Computed values

## Ba$_2$CuAgGe$_6$ (Amm2, orthorhombic)
vdW-DF-cx results
remark: doubtful: it includes the strain energy of another functional's geometry
energy of mixing from BaCuGe3 and BaAgGe3 in the I4mm structure: -1.616 meV/atom